PBE gives the Mn-Ir-Pt compound Mn3Ir2Pt3 (Ibam, orthorhombic) an enthalpy of formation of -0.23 eV per atom.
r2SCAN gives the molybdenum zirconium nitride MoZr4N5 (Immm, orthorhombic) an enthalpy of formation of -1.64 eV per atom.